{"compound": "MgF2(110) surface", "system": "top Mg atom (originally bonded to 5 F) carrying 1 Me2amd (the surface has 1 F fewer; Me2amd = N,N'-dimethylacetamidinate), 1.58 nm^2 surface supercell", "method": "r2SCAN+rVV10", "Bader charge of the Mg atom [e]": 1.78, "total Bader charge of the ligands [e]": -0.82, "outward displacement of the Mg atom [Å]": 0.12, "length of the Mg atom's shortest bond to the surface [Å]": 2.00, "number of the Mg atom's remaining bonds to the surface": 5}